Calculated properties

Crystal; Space group; System; Theory; Remark; Result
NbPdSi; #62; Ni on the Pd site (Ni_Pd), 12.5% Ni doping; PBEsol; -; "cell length a 6.376 Å; length of lattice vector b 3.736 Å; lattice parameter c 7.366 Å; mean dopant–neighbour distance over the 4 closest atoms 2.352 Å; ΔV/V (per-atom volumes) -1.282 %"
GaAl; Pm; Cd substituting for Al (next to 8 Al and 4 Ga), 1 in 16; PBEsol; -; "cell length a 4.906 Å; length of lattice vector b 3.030 Å; lattice parameter c 9.470 Å; mean dopant–neighbour distance over the 12 closest atoms 2.940 Å; ΔV/V (per-atom volumes) 1.314 %"
WMoSe2S2; P-6m2; Cr substituting for W, 1 in 4; rev-vdW-DF2; doubtful; "cell length a 3.220 Å; lattice parameter c 12.68 Å; mean dopant–neighbour distance over the 6 closest atoms 2.355 Å; ΔV/V (per-atom volumes) -1.169 %"
hafnium(IV) telluride; #186; -; PBE+D3(BJ); -; "cell length a 3.883 Å; lattice parameter c 13.41 Å; ρ 8.227 g/cm3; mean NN distance 2.871 Å; mean interlayer spacing ⟨d⟩ 6.704 Å"
ordered ZnSn0.5Ge0.5O3; #146; Ga on the Ge site (Ga_Ge), on 1 of 4 sublattice sites; PBE; -; "cell length a 5.224 Å; lattice parameter c 13.86 Å; mean dopant–neighbour distance over the 6 closest atoms 2.020 Å; ΔV/V (per-atom volumes) 0.718 %"
ordered Ba0.5Sr0.5PtAs; #164; K on the Ba site (K_Ba), on 1 of 4 sublattice sites; PBEsol; -; "cell length a 4.245 Å; lattice parameter c 9.337 Å; mean dopant–neighbour distance over the 12 closest atoms 3.472 Å; ΔV/V (per-atom volumes) -0.091 %"
In2PAs; R3m; under +3% of biaxial strain in the (0001) plane ({111} on the underlying cubic axes); PBE; -; "cell length a 4.412 Å; lattice parameter c 20.74 Å"
CaBe2Ge2; P4/nmm; Hf substituting for Ca, 1 in 8; PBE; -; "cell length a 4.034 Å; lattice parameter c 9.783 Å; mean dopant–neighbour distance over the 16 closest atoms 3.075 Å; ΔV/V (per-atom volumes) -1.476 %"
Cd3Se2Te4Zn3; #156; -; PBEsol; -; "cell length a 4.325 Å; lattice parameter c 21.47 Å"
AlGaInP3; #156; -; PBEsol; -; "cell length a 3.954 Å; lattice parameter c 9.699 Å; ρ 3.850 g/cm3; mean NN distance 2.383 Å; closest atom–atom distance 2.344 Å"
Fe3NiB4; Imm2; -; PBEsol; -; "cell length a 2.912 Å; length of lattice vector b 2.912 Å; lattice parameter c 14.66 Å; ρ 7.198 g/cm3; mean NN distance 1.947 Å; mean nearest-neighbour (NN) distance of nickel for a coordination number of 7 2.125 Å"
Mg3ZnO4; R-3m; -; PBEsol; -; "cell length a 2.992 Å; lattice parameter c 29.22 Å"